H3C–Si(NH)–CH2–Si–H dimer under +1.5% strain by Quantum ESPRESSO (PBE, equivalent core) -> Si 2p shift of the left atom 0.87 eV, Si 2p shift of the right atom 0.56 eV
10^19.9 cm⁻³ Ga-doped germanium grown at a temperature of 750 °C by VASP (PBEsol with hybrid band edges) -> log10 of the holes per cm³ 19.90, log10 of the compensating charge per cm³ 12.24, log10 of the solubility per cm³ 20.54, supersaturation -0.389 eV
Ge: germanium with 1 B and 1 N added, and 3 Ge removed, in charge state −1, structure db0dca by r2SCAN meta-GGA -> energy from the start 0.11 eV
AlB2-type YbB2 by GGA-PBE -> density 9.31 g/cm³, energy above competing phases 35 meV/atom, cohesive energy 5.12 eV/atom, states at Fermi level 1.14 per eV per atom; vs lab value: density 9.47 g/cm³ (hexagonal, theoretical (X-ray) density)
Na1 O2 Y1 [R-3m] by HSE06 hybrid DFT -> calculated band gap 6.0 eV
Hf1 Li2 O3 [C2/c] by HSE06 hybrid DFT -> volume 10 Å³/atom
Sn1 Y2 (11-20) surface [P63/mmc] by r2SCAN meta-GGA -> surface energy 0.9 J/m2
NbN metal gate on 1.4 nm of HfO2 over a 0.8 nm SiO2 interfacial layer (3 N introduced into the oxygen plane, 4 Ti into the contact plane, 4 C into the second plane) by GGA-PBEsol -> work of separation 7.03 J/m²